First-principles data

We ran r²SCAN on a single oxygen vacancy with an added NH unit near the amorphous HfO2/amorphous InGa3Zn2O8 heterointerface (at a depth of 0.2 Å in amorphous HfO2 from interface 1) (remark: one site in one model; a metastable level in HSE06; the glass itself may hold the carrier; the same calculation in HSE06 missed its lab check) and found that its (+1/0) charge transition level above the a-InGa3Zn2O8 VBM is 0.97 eV.
When a neutral Sc atom on Ga's site in clean GaN(10-10) (1.32 nm² cell) is calculated with r²SCAN+rVV10, the average bond length between Sc in the outermost atomic layer and its host neighbors is 2.02 Å, the average Sc–host bond length for Sc in the second atomic layer is 2.06 Å, the bond length averaged over all bonds from a third-atomic-layer Sc atom to the host lattice is 2.08 Å, the mean length of the Sc atom's bonds to the host (in the fourth atomic layer) is 2.06 Å and the average Sc–host bond length for Sc in the sixth atomic layer is 2.05 Å.
We ran LC-ωPBE-D3(BJ)/SMD//B3LYP-D4 on acidic Si-O hydrolysis of Si(OH)3-OHf(OH)3 (Hf silicate cluster) with H3O⁺(aq) (associative pathway, 3 additional explicit waters, etchant concentration 1 mol/L) (remark: this method missed its lab check; includes the metal's uptake of water; the metal may hold too few waters; forms with a further bridge, which can be much lower, were left out) and found that its relative Gibbs energy of the pre-reactive complex (25 °C, separated reactants as zero) is -52.6 kJ/mol, its Gibbs energy of activation Δ‡G for TS1 measured from the isolated reactants (formation of the Si-O bond, 25 °C) is 20.1 kJ/mol, its relative free energy ΔG of the adduct IM1 at 25 °C (separated reactants taken as zero) is 9.9 kJ/mol, its Gibbs free energy of the second transition state (H transfer) relative to the separated reactants at 25 °C is 7.9 kJ/mol, its G_rel of intermediate 2 (adduct, 25 °C, reference: reactants at infinite separation) is -4.0 kJ/mol and its ΔG(separated reactants → Si-O cleavage TS3) at 25 °C is 11.6 kJ/mol.
When β1-NiZn in P4/mmm (r²SCAN geometry) is calculated with LAK + Boltzmann transport with a constant mean free path (remark: the same calculation in r2SCAN missed its lab check; so anisotropic that a polycrystal's value can lie far from the mean), the low-field ordinary Hall constant at 295 K for a field applied along the a direction (positive if hole-like) is -0.266 ×10⁻¹⁰ m³/C, the 295 K low-field ordinary Hall coefficient (B along c, electrons negative, holes positive) is 1.20 ×10⁻¹⁰ m³/C and the directionally averaged low-field Hall coefficient R_0 at T = 295 K is 0.224 ×10⁻¹⁰ m³/C.
We ran transition-state theory on optB88-vdW//r²SCAN+rVV10 on the reaction O-[C3H9Si]* + MoCp2H2 → O-MoH(C5H5)2* + [C3H9Si]H (MoCp2H2 = bis(cyclopentadienyl)dihydridomolybdenum) at a full inhibitor layer of (dimethylamino)trimethylsilane (bound by SiMe3(NMe2) + H* → SiC3H9* + C2H7N; 2.8 per nm²) on amorphous SiO2 film surface with an areal OH density of 4.1/nm² (1.45 nm² supercell, gas pressure 10 Pa) (remark: not checked against measurements; a spectator ligand has slipped on or left its metal; one patch of a glass that a learned potential made; the slab has a lower form; with estimated vibrations) and found that its Arrhenius activation energy for reaction from the adsorbed state (250 °C) is 3.41 eV, its common logarithm of the forward reaction rate coefficient (per second, from the adsorbed state) at 250 °C is -20.1, its decadic logarithm of the reverse reaction rate constant, k in s⁻¹, at 250 °C is -2.9 and its log10 of the reaction probability per impingement at T = 250 °C is -30.6.
We ran PBEsol on r²SCAN geometries on the mean line of the regular N atoms inside the electrode in a stack of amorphous SiO2 layer between (001)-oriented TiN electrodes with an additional 1.7 oxygen atoms per square nanometre (remark: one small model of the interface) and found that its standard deviation of the initial-state N 1s core-level shift across atoms is 0.04 eV.
We ran HSE06 on the Ga_{i} defect in GaP (charge 0, spin 1/2, about Cs symmetry, nucleus: Ga with 3 P at 2.38 to 2.62 Å and 4 Ga at 2.67 to 2.76 Å, part of the defect, 2.67 Å from the atom with the most spin) (remark: this charge is never the stable one; the state is in doubt; the isotropic part lacks core polarization) and found that its isotropic hyperfine parameter a(⁶⁹Ga) is 10.1 MHz and its axial hyperfine coupling constant b of ⁶⁹Ga (with A∥ = a + 2b) is 16.7 MHz.
We ran r²SCAN on one impact of a neutral 4 eV Xe atom on clean Pt(111) (incident axis tilted 45° from the surface normal, two top-layer Pt atoms 1.69 and 0.41 Å off axis, slab T = 0 K, at the time step of largest force on the projectile) (remark: not checked against measurements; one trajectory, not a mean) and found that its potential energy V (zero for the slab at rest with the projectile far away) is 1.38 eV.
When the breaking of the Ge-Si bond in a cluster model of SiGe, Ge(OH)2F-SiH3, on reaction with F⁻ in the aqueous phase (extra explicit waters: 3, etchant: 1 M, mechanism: associative, path: alternative to the lowest found) is calculated with PBE0-D3(BJ)/SMD//B3LYP-D4 (remark: this method missed its lab check; ωB97M-V's barriers for Ge and SiGe are far above those from measured etch rates), the free energy of activation ΔG_act (25 °C, max. rise from reactants or any prior minimum) is 163.4 kJ/mol.
When a Zn atom (neighbours O at 1.92, 2.01 and 2.03 Å; H at 1.61 Å; nearest metal Zn at 2.78 Å; 1.61 Å from the defect) at an O vacancy holding one H (charge 0; as H on metal; the missing O was bonded to 1 Ga and 3 Zn; nearest metals Ga at 2.0 Å, Zn at 2.0 Å, Zn at 2.3 Å, Zn at 2.6 Å and Ga at 3.5 Å) in amorphous ternary oxide containing gallium and zinc in a mole ratio of 1 to 2 is calculated with LAK on r²SCAN geometries (remark: not checked against measurements; a learned potential made the glass; the isotropic part lacks core polarization; this form is never the stable one in HSE06), the ⁶⁷Zn isotropic hf coupling is 28.4 MHz, the smallest-magnitude principal component of the zinc-67 hyperfine interaction is 26.5 MHz, the principal value of A(⁶⁷Zn) with the second-largest magnitude is 27.0 MHz and the principal value of A(⁶⁷Zn) with the largest magnitude is 31.6 MHz.
When the removal of one surface atom as AlCl3(g) on clean AlN(10-10) surface after uptake of 13.0 Cl atoms/nm² (in-plane supercell area: 0.93 nm2) is calculated with HSE06//r²SCAN+rVV10 (remark: not checked against measurements; a rebuilt layer, which a real surface needn't reach; an upper bound), the energy required for removal at the least strongly held site found, any ligands being taken from the surface is 0.49 eV.
When a surface Ru atom (bonded to 2 H and 9 Ru, and to C of the adsorbate; 0.1 Å above the adsorbate-free surface's top heavy atom) beside reacted 3-hexyne (turned into C6H11 (with H from the slab, on H and Ru)) on H-covered Ru(0001) (θ = 1 ML, fcc sites) (coverage = 0.99/nm2) is calculated with r²SCAN ΔSCF on r²SCAN+rVV10 geometries (remark: its lab check passed, but had no case like this; other products may be lower), the binding energy of the Ru 3d5/2 photoemission line (zero at the Fermi level, calibrated using one measured line) is 279.84 eV, the E_B(Ru 3d5/2) − E_B(substrate Ru 3d5/2) is -0.16 eV, the Ru 3d5/2 XPS shift due to initial-state effects, measured from the substrate's own peak is -0.18 eV and the final-state contribution to the Ru 3d5/2 core-level shift relative to the substrate peak is 0.02 eV.
We ran r²SCAN ΔSCF on r²SCAN+rVV10 geometries on a C atom (in C5H13O2Si; bonded to 2 H and 2 C) of the adsorbed product of the step O-H* + Si(nPr)(OMe)3 → O-Si(nPr)(OMe)2* + MeOH on hydroxylated (-111) surface of monoclinic HfO2 with 2.3 terminal and 2.3 bridging OH groups per nm² (coverage = 0.76/nm2) (remark: not checked against measurements; the product may have lower forms) and found that its core-level C 1s binding-energy shift (relative to C bonded to 2 H and 2 C in gaseous Si(nPr)(OMe)3) is -0.88 eV, its initial-state part of the C 1s shift (relative to C bonded to 2 H and 2 C in gaseous Si(nPr)(OMe)3) is -0.01 eV and its final-state (screening) part of the C 1s shift (relative to C bonded to 2 H and 2 C in gaseous Si(nPr)(OMe)3) is -0.87 eV.
We ran harmonic transition-state theory on RPBE//rev-vdW-DF2 on the surface reaction CH2C(O)CHCHCHCH(ads) + O(ads) → CHCHCHCHC(CH)O(ads) + OH(ads) on Ir(211) (remark: a much lower path may exist) and found that its common logarithm of the rate constant of the forward reaction in s⁻¹ per site, at 200 °C and unit coverages is -6.8, its common logarithm of the rate constant of the forward reaction in s⁻¹ per site, at 300 °C and unit coverages is -3.2, its common logarithm of the rate constant of the forward reaction in s⁻¹ per site, at 400 °C and unit coverages is -0.7 and its lg(k_rev/s⁻¹) at 300 °C, site-normalised, unit coverages is -2.1.
When an MIM capacitor of t-phase (P42/nmc) ZrO2 (100) with its Si-terminated CoSi2(001) top and bottom electrodes shorted (8 cation planes thick, clamped to the polar phase's lattice, pseudocubic indices, fourfold axis in the plane along the polar phase's long axis, fluorite-type CoSi2 strained to fit the film, abrupt single-domain model, at the wider of its two interfaces) is calculated with r²SCAN+rVV10 (remark: not checked against measurements; the film's middle turned polar; the film reconstructed here), the number of contacts per unit area between film O and electrode Si atoms is 7.5 per nm², the shortest distance from a film oxygen atom to an electrode silicon atom is 1.68 Å, the average O–Si contact length (O in the film, Si in the electrode) is 1.68 Å, the number of contacts per unit area between film Zr and electrode Si atoms is 30.0 per nm², the shortest distance from a film zirconium atom to an electrode silicon atom is 2.95 Å and the average Zr–Si contact length (Zr in the film, Si in the electrode) is 3.09 Å.
When [Cu(C2H5O7P2)(H2O)4]⁻ in aqueous solution (distorted square pyramidal, doublet, ligand bound by 1 phosphoryl O, protonated at alcohol O and phosphoryl O; ligand, in any protonation state: 1-hydroxyethane-1,1-diphosphonate) is calculated with B3LYP-D4/C-PCM with no outer waters, the bond length from Cu to the ligand's phosphoryl O is 1.934 Å, the distance from Cu to the nearest coordinated water oxygen is 2.004 Å and the Cu–H2O bond length (max) is 2.273 Å.
We ran CCSD(T)//ωB97X-D3(BJ) on the gas-phase dissociation AlH(NEtMe) → Al(NEtMe) + H (remark: not checked against measurements) and found that its bond dissociation energy D_0 is 1.75 eV.
We ran RPBE ΔSCF on r²SCAN+rVV10 geometries on a C atom (in C4F5; bonded to 2 F and C) of reacted hexafluorobutadiene (split into C4F5 (on Ni and Si) and F (on Si)) on clean (010)-oriented NiSi surface (Pnma convention, b shorter than a and c) (coverage = 0.89/nm2) (remark: not checked against measurements; the thin slab distorts; the surface is metastable, as it has a lower form; other products may be lower) and found that its C 1s XPS chemical shift vs. C bonded to 2 F and C in C4F6 vapor with the adsorbate-free substrate's work function added is -3.96 eV.
We ran LAK with a full core hole on r²SCAN geometries on an O atom (neighbours Ga at 1.85 Å (which has 4 O), Ga at 1.85 Å (4 O), Ga at 2.02 Å (5 O)) in am-Ga2O3 (pristine, quenched model 2, 1 eV broadening, energies calibrated against the measured ZnO peak) (remark: such values missed their lab check; a learned potential made the glass) and found that its photon energy at which the O K-edge absorption cross section first reaches 0.25 Mb is 532.70 eV, its centroid energy of the O K-edge absorption spectrum between 528 and 548 eV is 538.80 eV, its O K-edge XAS peak position (1st of 2 peaks) is 534.2 eV and its position of the 2nd of 2 oxygen K-edge absorption peaks is 541.7 eV.
We ran HSE06-D3(BJ)//r²SCAN+rVV10 with a ωB97M-V cluster correction on the etch step (*Si)2(*SiCl)Si• + BCl3(g) → (*Si)2(*SiCl)SiCl + BCl2(g) (the dangling bond taking Cl from BCl3) on Cl-terminated Si(100)-(2×1), one Cl per dimer atom (in-plane supercell area: 1.18 nm2) (remark: r2SCAN+rVV10 missed its lab check on barriers; semilocal DFT tends to lower or remove radicals' barriers) and found that its ΔE‡ relative to the adsorbed state is 1.28 eV, its transition-state energy relative to the separated reactants is 0.93 eV, its energy barrier of the back reaction from the adsorbed products is 0.23 eV and its overall activation barrier including product desorption (maximum energy increase from any state to a subsequent one) is 1.28 eV.
We ran HISS on a Si dangling bond (backed by two Si and one O) near the interface of SiO2 on Si(001) (1.2 Å into the Si from interface 1, total charge 0, reaction: Si-H + H2O → Si-OH + H2) (remark: one path at one site in one model; not checked against measurements) and found that its E_TS − E_IS is 1.47 eV.
When dissociative electron ionisation of an isolated C2HF5 molecule into CF3CHF⁺, atomic fluorine and 2 outgoing electrons (parent molecule: pentafluoroethane) is calculated with PBE0-D3(BJ)//ωB97X-D3(BJ), the thermodynamic threshold energy at 0 K is 14.58 eV.
When the aqueous conversion of [ReO3Cl(H2O)2] (distorted octahedral, singlet) to [ReO3Cl(H2O)] (trigonal bipyramidal, singlet) (balanced by liquid water) is calculated with LC-ωPBE-D3(BJ)/SMD//B3LYP-D4 with no outer waters (remark: not checked against measurements), the Gibbs energy change under standard-state conditions at 25 °C is 2.1 kJ/mol.
We ran HSE06 ΔSCF on r²SCAN geometries on an In atom (with a share of the trapped electrons; neighbours O at 2.10, 2.24, 2.32, 2.39 and 2.43 Å; nearest metal In at 2.83 Å; 2.41 Å from the defect) at interstitial H (charge -1; as a hydroxyl; nearest metals Ga at 2.3 Å, In at 2.4 Å, In at 2.6 Å, Zn at 2.7 Å and In at 2.9 Å) in non-crystalline In–Ga–Zn oxide with [In]:[Ga]:[Zn] = 2:1:2 (remark: not checked against measurements; a learned potential made the glass; metals trap two of the electrons, and in HSE06 such forms are almost never as stable as charge +1; without the cell's charged background, about 0.2 eV higher per unit of positive charge) and found that its In 3d binding energy relative to the average for indium in the defect-free film is -0.15 eV.
When a single Cu adatom at a close-packed step of Al(100) is calculated with transition-state theory on r²SCAN+rVV10 (remark: this method missed its lab check on barriers; the prefactor is assumed, and may be tenfold off), the exchange-mediated step-descent rate per path, 25 °C is 84 s⁻¹, the exchange-mediated step-descent rate per path, 100 °C is 12000 s⁻¹, the exchange-mediated step-descent rate per path, 250 °C is 3.5e+06 s⁻¹ and the exchange-mediated step-descent rate per path, 400 °C is 8.2e+07 s⁻¹.
When the surface reaction CHCHCHCCHC(ads) + O(ads) → CCHCHCCHC(ads) + OH(ads) on Rh(111) is calculated with harmonic transition-state theory on optB88-vdW//rev-vdW-DF2 (remark: the same calculation in rev-vdW-DF2 missed its lab check on barriers), the common logarithm of the rate constant of the forward reaction in s⁻¹ per site, at 200 °C and unit coverages is -0.3, the common logarithm of the rate constant of the forward reaction in s⁻¹ per site, at 300 °C and unit coverages is 2.1, the common logarithm of the rate constant of the forward reaction in s⁻¹ per site, at 400 °C and unit coverages is 3.8 and the lg(k_rev/s⁻¹) at 300 °C, site-normalised, unit coverages is 2.0.
When the gas-phase reaction Nb(NtBu)(NEt2)3 → Nb(NtBu)(NEt2)2 + NEt2 is calculated with a collision-limit estimate on r²SCAN-D4//PBE0-D3(BJ) (remark: not checked against measurements), the log₁₀ of the upper-bound high-pressure-limit rate coefficient in s⁻¹ at 200 °C is -14.6, the log₁₀ of the upper-bound high-pressure-limit rate coefficient in s⁻¹ at 300 °C is -8.4 and the log₁₀ of the upper-bound high-pressure-limit rate coefficient in s⁻¹ at 400 °C is -4.1.
When the reaction Al* + 3 F* + 3 Hhfac(g) → Al vacancy + Al(hfac)3(g) + 3 HF(g) at a top Al atom (originally bonded to 5 F) on (11-20) surface of α-AlF3 (in-plane supercell area: 1.39 nm2) is calculated with HSE06-D3(BJ)//r²SCAN+rVV10 (remark: r2SCAN+rVV10 missed its lab check on which materials etch), the overall reaction energy per removed atom is 2.44 eV.
When a surface N atom (bonded to 2 H, and to Si of the adsorbate; accepting an H bond from N, donating an H bond to N; 1.0 Å above the adsorbate-free surface's top heavy atom) beside reacted SiF2 (turned into F2H2NSi (with NH2 from the slab, on Si)) on β-Si3N4 (0001) facet functionalized with NH2 at 6.0/nm² and NH at 6.0/nm² (coverage = 0.67/nm2) is calculated with HSE06 ΔSCF on r²SCAN+rVV10 geometries (remark: its lab check passed, but had no case like this; other products may be lower), the N 1s BE (vs. E_vac of the adsorbate-free surface, one-point calibration to experiment) is 402.63 eV and the E_B(N 1s) − E_B(substrate N 1s) is 2.20 eV.
When InAs (space group F-43m) doped with 5.6×10²⁰ cm⁻³ Ge occupying 3.12% of the As sublattice (without spin-orbit coupling, r2SCAN+rVV10 cell size and shape kept as before doping, periodically spaced neutral dopants) is calculated with TASK on r²SCAN geometries (remark: not checked against measurements), the E_V − E_F (undoped host with the same number of holes in jellium) is 0.187 eV.
We ran LDA on rutile TiO2:Sc (3 Sc_Ti + 1 Sc_i per 16 f.u.) (lowest-energy configuration found, relaxed to zero stress, space group P1, parent rutile axes with a ≤ b) (remark: the same calculation in PBEsol on the r2SCAN+rVV10 structure missed its lab check; the rutile cell can't hold a distortion that may lower it) and found that its clamped-ion permittivity ε_∞,a is 6.04, its bb component of the electronic dielectric tensor is 5.95 and its high-frequency dielectric constant along c is 7.08.
When the gas-phase ion-pair formation e⁻ + Ru(allyl)2(CO)2 → Ru(allyl)(CO)2⁻ + allyl⁺ + e⁻ is calculated with r²SCAN-D4//ωB97X-D3(BJ) (remark: not checked against measurements), the thermodynamic threshold energy at 0 K is 8.70 eV.